Calculated properties

cubic PbVO₃ in No. 221 by DFT-r2SCAN => formation energy from the elements -2.08 eV/atom